First-principles data

compound, symmetry, case, method, result
Al₂As₃In₄Sb₃, P3m1, -, PBEsol, lattice parameter a 4.376 Å; c-axis length 21.41 Å; theoretical density 5.159 g/cm^3; average nearest-neighbor distance ⟨d_NN⟩ 2.630 Å
Ga2Al2As3Bi, Pm, +1% uniaxial strain along [100], PBE, lattice parameter a 7.316 Å; lattice parameter b 4.170 Å; c-axis length 7.270 Å; theoretical density 4.993 g/cm^3; average nearest-neighbor distance ⟨d_NN⟩ 2.527 Å; smallest first-neighbour distance of aluminum 2.474 Å
Cl₄CuIn, P2/m, 8 GPa, PBE+D3(BJ), lattice parameter a 5.197 Å; lattice parameter b 3.585 Å; c-axis length 6.060 Å; theoretical density 4.709 g/cm^3; average nearest-neighbor distance ⟨d_NN⟩ 2.449 Å; smallest first-neighbour distance of copper 2.447 Å
BaCaO₈W₂, I4̄, 15 GPa, r2SCAN, lattice parameter a 5.261 Å; c-axis length 11.14 Å; theoretical density 7.246 g/cm^3; average nearest-neighbor distance ⟨d_NN⟩ 1.888 Å; smallest first-neighbour distance of barium 2.532 Å; distance from Ba to its farthest first-shell neighbor 2.548 Å
GeSSeSn, Pm, -, rev-vdW-DF2, lattice parameter a 8.837 Å; lattice parameter b 3.943 Å; c-axis length 11.11 Å; theoretical density 5.186 g/cm^3; average nearest-neighbor distance ⟨d_NN⟩ 2.581 Å; lattice angle β of the conventional cell 90.11 °
GaInO₃, R3c, ε_biax = +0.8% in the (0001) plane, PBEsol, lattice parameter a 5.303 Å; c-axis length 13.70 Å; theoretical density 6.940 g/cm^3; average nearest-neighbor distance ⟨d_NN⟩ 1.986 Å; smallest first-neighbour distance of indium 2.123 Å; distance from In to its farthest first-shell neighbor 2.256 Å
ordered In₀.₅Al₀.₅As, P3m1, -, PBEsol, lattice parameter a 4.148 Å; c-axis length 27.33 Å; theoretical density 4.756 g/cm^3; average nearest-neighbor distance ⟨d_NN⟩ 2.511 Å; smallest first-neighbour distance of aluminum 2.459 Å; distance from Al to its farthest first-shell neighbor 2.513 Å
Mg₂O₃Zn, P3̄m1, ε_biax = +2% in the (0001) plane, PBEsol, lattice parameter a 3.547 Å; c-axis length 12.57 Å; theoretical density 3.929 g/cm^3; average nearest-neighbor distance ⟨d_NN⟩ 2.048 Å; smallest first-neighbour distance of oxygen 2.048 Å; distance from O to its farthest first-shell neighbor 2.124 Å